Computed values

We ran r2SCAN on trigonal Ge2Te3 in P-31m, trigonal and found that its heat of formation is -0.03 eV/atom.